Computed values

Task: estimate the HSE06 result for neutral interstitial He (He_{i}) in La3Te4 (space group #220) (Te-rich limit, 28-atom supercell) (remark: doubtful: it includes the strain energy of another functional's geometry).
Answer: E_form 1.23 eV

Q: What does r2SCAN+rVV10 give for neutral interstitial B (B_{i}) in Ti3SiCN (space group #164) (48-site supercell, all Δμ = 0 relative to the elemental phases) (remark: doubtful)?
A: The E_form is 0.85 eV.

Q: What does HSE06+D3(BJ) give for a neutral Se-on-Sn antisite in Hf2ZrSn2Se10 (space group P-3m1) (45-atom cell, from the pure elements) (remark: doubtful: it includes the strain energy of another functional's geometry)?
A: The E_form is 2.20 eV.

Task: estimate the PET-OMat-S (machine-learned potential) result for a neutral vacant Mo site (Va_{Mo}) in Sc2MoGa5 (space group #107) (32-site supercell, all Δμ = 0 relative to the elemental phases).
Answer: E_form 0.68 eV

Task: estimate the HSE06 result for a neutral vacant Cu site (Va_{Cu}) (11-fold site) in Ni2Cu7 (space group #189) (Ni-rich limit, 27-atom supercell) (remark: doubtful: it includes the strain energy of another functional's geometry).
Answer: E_form 0.71 eV

Q: What does MS1 give for a neutral Mg-on-Zn antisite in MgZnSSe (space group P63mc) (32-atom cell, from the pure elements) (remark: doubtful: it includes the strain energy of another functional's geometry)?
A: The E_form is -1.33 eV.

Q: What does MS-PBEl give for a neutral S-on-Se antisite (site 2 of 2) in Pb7S3Se4 (space group C2/m) (42-atom cell, from the pure elements) (remark: doubtful: it includes the strain energy of another functional's geometry)?
A: The E_form is 0.09 eV.

Q: What does rVV10 give for a neutral vacant S site (Va_{S}) (site 4 of 6) in TiSn3S6Se2 (space group #156) (36-site supercell, all Δμ = 0 relative to the elemental phases)?
A: The E_form is 1.32 eV.